Simulation summary

## AlAs6Ga4In (No. 8), (010) surface, film thickness 6.1 Å
PBEsol results
EA: 4.97 eV

## HfTa2C3 (Immm), neutral Ta vacancy, 30-atom cell
AM05 results
DOS near EF (about ±0.4 eV): 0.236 states/eV per atom